DFT results

Calculations on ordered CsCaP0.5As0.5 [Pmma, no. 51] with vdW-DF-cx yield a calculated band-gap energy of 1.61 eV.